DFT results

When the Al2Ir3Mo(1 0 1) surface in P4/mmm (13.8 Å thick film) is calculated with r2SCAN meta-GGA, the work function is 4.23 eV. When S substituting for Te (next to 3 Sb) in BiSb2Te3 in P-3m1 (1 in 24) is calculated with rVV10, the substitution energy E_sub is -0.15 eV. We ran HISS+SOC on the (001) surface of GaNbO4 in P2/c (7.4 Å film) and found that its electron affinity χ is 3.42 eV. When the NiRhLaSi2(1 0 0) surface in P4/nmm (6.1 Å thick film) is calculated with r2SCAN meta-GGA, the work function is 3.86 eV. We ran HSE06 hybrid DFT on the B5SbAs4(11-20) surface in R3m (3.4 Å thick film) and found that its calculated electronic band gap is 1.94 eV. When the YbCsS2(11-20) surface in R-3m (5.9 Å thick film) is calculated with r2SCAN meta-GGA (remark: 4f levels left out), the ionization potential is 3.99 eV. When NiV2Se6 in C2/m is calculated with MS-B86bl, the density of states within about 0.4 eV of the Fermi energy is 0.310 states/eV per atom. When a 2D sheet of ordered Hf0.6Zr0.4Se2 in C2/m (1 layer thick) is calculated with rVV10, the energy of cleavage is 0.40 J/m2. When Ti2SiGe3 in Pm is calculated with r2SCAN meta-GGA, the θ_D from the mean sound velocity is 501.3 K. When ZnNi2Co in P4/mmm is calculated with PET-OMat-S (machine-learned potential), the lowest ω_opt(Γ) (< 0 if imaginary) is 139.6 cm-1. We ran BLYP on Co substituting for Cu (Co_Cu) in chalcopyrite InCuTe2 (substituted fraction x = 1/8) (remark: doubtful: it includes the strain energy of another functional's geometry) and found that its substitution energy E_sub is 0.61 eV. When Zr substituting for Ti (Zr_Ti) in AlWTi2 in Fm-3m (substituted fraction x = 1/16) is calculated with GGA-PBEsol, the substitution energy E_sub is 0.50 eV. When Ag substituting for Mg (Ag_Mg) in ordered CaMg0.5Zn1.5 in P63/mmc (substituted fraction x = 1/6) is calculated with DFT-LDA (remark: doubtful: it includes the strain energy of another functional's geometry), the substitution energy E_sub is -0.51 eV. When ordered In0.2Ga0.6Al0.2Sb in Cm is calculated with GGA-PBEsol, the ΔE_f is -0.10 eV atom⁻¹. When a neutral O interstitial (O_i) in MoSc2MgO6 in R3 (supercell of 40 atoms) is calculated with GGA-PBEsol, the net spin magnetic moment per cell is 6 μ_B and the maximum local spin moment is 0.935 μ_B. We ran GGA-PBEsol on W2Cr3VMn2O16 in Imm2 (remark: not the ground state) and found that its calculated electronic band gap is 0.00 eV.